Computed values

Task: estimate the r²SCAN + SOC result for holes in Ba3SeS2 [Immm].
Answer: absolute Seebeck coefficient S(T = 900 K) at doping level N = 1e+18 cm⁻³ 779 μV/K, absolute Seebeck coefficient S(T = 900 K) at doping level N = 1e+19 cm⁻³ 581 μV/K, absolute Seebeck coefficient S(T = 900 K) at doping level N = 1e+20 cm⁻³ 384 μV/K and absolute Seebeck coefficient S(T = 900 K) at doping level N = 1e+21 cm⁻³ 195 μV/K

Task: estimate the r²SCAN + SOC result for p-type carriers in orthorhombic Cu$_{2}$CdSiTe$_{2}$S$_{2}$ [Fmm2, No. 42] (remark: The undoped crystal's own electrons and holes change the coefficient by 10 μV/K or more up to 10¹⁸ per cm³ at 600 K and up to 10¹⁹ at 900 K, and the second set's often at heavier doping and lower temperature too. Those values, of which some even have their sign reversed, hang on the gap, and on giving electrons and holes the same relaxation time. r2SCAN usually makes a gap too narrow. HSE06 gives these bands a gap of 1.14 eV).
Answer: absolute Seebeck coefficient S(T = 900 K) at doping level N = 1e+18 cm⁻³ -77 μV/K, absolute Seebeck coefficient S(T = 900 K) at doping level N = 1e+19 cm⁻³ 434 μV/K, absolute Seebeck coefficient S(T = 900 K) at doping level N = 1e+20 cm⁻³ 335 μV/K and absolute Seebeck coefficient S(T = 900 K) at doping level N = 1e+21 cm⁻³ 150 μV/K

Task: estimate the HSE06 + SOC result for n-type conduction in trigonal CaAs$_{2}$O$_{6}$ [P$\bar{3}$1m, No. 162].
Answer: absolute Seebeck coefficient S(T = 900 K) at doping level N = 1e+18 cm⁻³ -542 μV/K, absolute Seebeck coefficient S(T = 900 K) at doping level N = 1e+19 cm⁻³ -345 μV/K and absolute Seebeck coefficient S(T = 900 K) at doping level N = 1e+20 cm⁻³ -162 μV/K

Q: What does r²SCAN + SOC give for n-type conduction in tetragonal Sr$_{2}$CaBN$_{3}$ [P4/mmm, No. 123]?
A: The absolute Seebeck coefficient S(T = 900 K) at doping level N = 1e+18 cm⁻³ is -513 μV/K, the absolute Seebeck coefficient S(T = 900 K) at doping level N = 1e+19 cm⁻³ is -319 μV/K and the absolute Seebeck coefficient S(T = 900 K) at doping level N = 1e+20 cm⁻³ is -151 μV/K.

Q: What does r²SCAN + SOC give for n-type conduction in orthorhombic Ca$_{3}$BiAs [Pmmn, No. 59] (remark: The undoped crystal's own electrons and holes change the coefficient by 10 μV/K or more up to 10¹⁹ per cm³ at 900 K, and the second set's often at heavier doping and lower temperature too. Those values hang on the gap, and on giving electrons and holes the same relaxation time. r2SCAN usually makes a gap too narrow. HSE06 gives these bands a gap of 0.90 eV)?
A: The absolute Seebeck coefficient S(T = 900 K) at doping level N = 1e+18 cm⁻³ is -298 μV/K, the absolute Seebeck coefficient S(T = 900 K) at doping level N = 1e+19 cm⁻³ is -491 μV/K, the absolute Seebeck coefficient S(T = 900 K) at doping level N = 1e+20 cm⁻³ is -320 μV/K and the absolute Seebeck coefficient S(T = 900 K) at doping level N = 1e+21 cm⁻³ is -137 μV/K.

Q: What does r²SCAN + SOC give for n-type conduction in orthorhombic Na$_{2}$LiAlP$_{2}$ [Cmce, No. 64]?
A: The absolute Seebeck coefficient S(T = 900 K) at doping level N = 1e+18 cm⁻³ is -687 μV/K, the absolute Seebeck coefficient S(T = 900 K) at doping level N = 1e+19 cm⁻³ is -489 μV/K, the absolute Seebeck coefficient S(T = 900 K) at doping level N = 1e+20 cm⁻³ is -293 μV/K and the absolute Seebeck coefficient S(T = 900 K) at doping level N = 1e+21 cm⁻³ is -119 μV/K.

Q: What does r²SCAN + SOC give for p-type carriers in rhombohedral lithium hexafluorobismuthate (LiBiF$_{6}$) [R$\bar{3}$, No. 148] (remark: The holes are so heavy that they may hop rather than move in bands, which the calculation assumes)?
A: The absolute Seebeck coefficient S(T = 900 K) at doping level N = 1e+18 cm⁻³ is 958 μV/K, the absolute Seebeck coefficient S(T = 900 K) at doping level N = 1e+19 cm⁻³ is 760 μV/K, the absolute Seebeck coefficient S(T = 900 K) at doping level N = 1e+20 cm⁻³ is 561 μV/K and the absolute Seebeck coefficient S(T = 900 K) at doping level N = 1e+21 cm⁻³ is 363 μV/K.

Q: What does HSE06 + SOC give for p-type carriers in cubic PtIn$_{6}$Ge$_{2}$O$_{9}$ [Fm$\bar{3}$m, No. 225]?
A: The absolute Seebeck coefficient S(T = 900 K) at doping level N = 1e+18 cm⁻³ is 802 μV/K, the absolute Seebeck coefficient S(T = 900 K) at doping level N = 1e+19 cm⁻³ is 604 μV/K, the absolute Seebeck coefficient S(T = 900 K) at doping level N = 1e+20 cm⁻³ is 406 μV/K and the absolute Seebeck coefficient S(T = 900 K) at doping level N = 1e+21 cm⁻³ is 207 μV/K.

Task: estimate the r²SCAN + SOC result for n-type conduction in monoclinic SbS$_{2}$ [C2/m, No. 12].
Answer: absolute Seebeck coefficient S(T = 900 K) at doping level N = 1e+18 cm⁻³ -642 μV/K, absolute Seebeck coefficient S(T = 900 K) at doping level N = 1e+19 cm⁻³ -448 μV/K, absolute Seebeck coefficient S(T = 900 K) at doping level N = 1e+20 cm⁻³ -252 μV/K and absolute Seebeck coefficient S(T = 900 K) at doping level N = 1e+21 cm⁻³ -93 μV/K

Task: estimate the HSE06 + SOC result for p-type carriers in monoclinic NH$_{4}$NaPO$_{3}$F·H$_{2}$O [Pc, No. 7] (remark: The holes are so heavy that they may hop rather than move in bands, which the calculation assumes).
Answer: absolute Seebeck coefficient S(T = 900 K) at doping level N = 1e+18 cm⁻³ 822 μV/K, absolute Seebeck coefficient S(T = 900 K) at doping level N = 1e+19 cm⁻³ 624 μV/K, absolute Seebeck coefficient S(T = 900 K) at doping level N = 1e+20 cm⁻³ 425 μV/K and absolute Seebeck coefficient S(T = 900 K) at doping level N = 1e+21 cm⁻³ 222 μV/K

Task: estimate the HSE06 + SOC result for n-type conduction in monoclinic La$_{2}$AlN$_{3}$ [C2/c, No. 15].
Answer: absolute Seebeck coefficient S(T = 900 K) at doping level N = 1e+18 cm⁻³ -684 μV/K, absolute Seebeck coefficient S(T = 900 K) at doping level N = 1e+19 cm⁻³ -486 μV/K, absolute Seebeck coefficient S(T = 900 K) at doping level N = 1e+20 cm⁻³ -291 μV/K and absolute Seebeck coefficient S(T = 900 K) at doping level N = 1e+21 cm⁻³ -120 μV/K

Q: What does HSE06 + SOC give for p-type carriers in half-Heusler HfPdSn?
A: The absolute Seebeck coefficient S(T = 900 K) at doping level N = 1e+18 cm⁻³ is -22 μV/K, the absolute Seebeck coefficient S(T = 900 K) at doping level N = 1e+19 cm⁻³ is 232 μV/K, the absolute Seebeck coefficient S(T = 900 K) at doping level N = 1e+20 cm⁻³ is 298 μV/K and the absolute Seebeck coefficient S(T = 900 K) at doping level N = 1e+21 cm⁻³ is 123 μV/K.

Q: What does r²SCAN + SOC give for p-type carriers in orthorhombic Be$_{4}$Si$_{2}$O$_{7}$(OH)$_{2}$ [Cmc2$_{1}$, No. 36]?
A: The absolute Seebeck coefficient S(T = 900 K) at doping level N = 1e+18 cm⁻³ is 838 μV/K, the absolute Seebeck coefficient S(T = 900 K) at doping level N = 1e+19 cm⁻³ is 639 μV/K, the absolute Seebeck coefficient S(T = 900 K) at doping level N = 1e+20 cm⁻³ is 441 μV/K and the absolute Seebeck coefficient S(T = 900 K) at doping level N = 1e+21 cm⁻³ is 244 μV/K.

Q: What does HSE06 + SOC give for p-type carriers in trigonal LaCuZnP$_{2}$ [P3m1, No. 156]?
A: The absolute Seebeck coefficient S(T = 900 K) at doping level N = 1e+18 cm⁻³ is 14 μV/K, the absolute Seebeck coefficient S(T = 900 K) at doping level N = 1e+19 cm⁻³ is 268 μV/K, the absolute Seebeck coefficient S(T = 900 K) at doping level N = 1e+20 cm⁻³ is 240 μV/K and the absolute Seebeck coefficient S(T = 900 K) at doping level N = 1e+21 cm⁻³ is 104 μV/K.

Task: estimate the HSE06 + SOC result for n-type conduction in β-lithium orthotantalate [C2/c, No. 15].
Answer: absolute Seebeck coefficient S(T = 900 K) at doping level N = 1e+18 cm⁻³ -801 μV/K, absolute Seebeck coefficient S(T = 900 K) at doping level N = 1e+19 cm⁻³ -602 μV/K, absolute Seebeck coefficient S(T = 900 K) at doping level N = 1e+20 cm⁻³ -405 μV/K and absolute Seebeck coefficient S(T = 900 K) at doping level N = 1e+21 cm⁻³ -213 μV/K

Q: What does r²SCAN + SOC give for n-type conduction in triclinic Cu$_{2}$WO$_{4}$ [P$\bar{1}$, No. 2] (remark: The undoped crystal's own electrons and holes change the coefficient by 10 μV/K or more up to 10¹⁸ per cm³ at 900 K, and the second set's often at heavier doping and lower temperature too. Those values hang on the gap, and on giving electrons and holes the same relaxation time. r2SCAN usually makes a gap too narrow. HSE06 gives these bands a gap of 2.29 eV)?
A: The absolute Seebeck coefficient S(T = 900 K) at doping level N = 1e+18 cm⁻³ is -637 μV/K, the absolute Seebeck coefficient S(T = 900 K) at doping level N = 1e+19 cm⁻³ is -595 μV/K, the absolute Seebeck coefficient S(T = 900 K) at doping level N = 1e+20 cm⁻³ is -400 μV/K and the absolute Seebeck coefficient S(T = 900 K) at doping level N = 1e+21 cm⁻³ is -200 μV/K.